DFT results

r²SCAN run on (001) tetragonal Ca1 Ni4 Si6 surface in I-42m, #121, film thickness 4.2 Å finished: average nearest-neighbor distance ⟨d_NN⟩ = 2.357 angstrom, z_max − z_min of the slab's atomic positions = 3.461 angstrom, minimum distance between any two atoms = 2.306 angstrom
r²SCAN run on (101) tetragonal Hf5 Sb2 Sn1 surface in I4/mcm, #140, film thickness 5.0 Å finished: average nearest-neighbor distance ⟨d_NN⟩ = 2.894 angstrom, z_max − z_min of the slab's atomic positions = 3.312 angstrom, minimum distance between any two atoms = 2.835 angstrom
GGA-PBEsol run on Au6 Cu5 In1, (001)-oriented slab, film thickness ~13 Å, {110}-oriented with respect to the parent cubic axes, Ni in place of the outermost Au finished: average nearest-neighbor distance ⟨d_NN⟩ = 2.545 angstrom, thickness between the outermost atoms = 10.66 angstrom, d_NN between a substituted site and the rest of the film = 2.440 angstrom
HSE run on (100) tetragonal Al4 Ga1 N5 surface in I-4, #82, film thickness 3.5 Å finished: average nearest-neighbor distance ⟨d_NN⟩ = 1.802 angstrom, z_max − z_min of the slab's atomic positions = 2.373 angstrom, minimum distance between any two atoms = 1.726 angstrom
r²SCAN run on TiNb5Mo6 in Immm, (001) surface, 6.8 Å film finished: average nearest-neighbor distance ⟨d_NN⟩ = 2.739 angstrom, z_max − z_min of the slab's atomic positions = 4.496 angstrom, minimum distance between any two atoms = 2.724 angstrom
r²SCAN run on (101) tetragonal Cu4 Pd1 Y5 surface in P4/mmm, #123, film thickness 10.1 Å finished: average nearest-neighbor distance ⟨d_NN⟩ = 2.839 angstrom, z_max − z_min of the slab's atomic positions = 9.054 angstrom, minimum distance between any two atoms = 2.569 angstrom
r2SCAN+rVV10 run on rhombohedral Ge6 Sn1 Te8 in R-3, #148, atomically thin sheet, 2-layer-thick film finished: average nearest-neighbor distance ⟨d_NN⟩ = 2.722 angstrom, thickness between the outermost atoms = 9.044 angstrom, average spacing between neighboring layers = 5.749 angstrom
r²SCAN run on (11-20) rhombohedral In1 N1 Ti2 surface in R3m, #160, film thickness 9.1 Å finished: average nearest-neighbor distance ⟨d_NN⟩ = 2.239 angstrom, z_max − z_min of the slab's atomic positions = 7.864 angstrom, minimum distance between any two atoms = 1.920 angstrom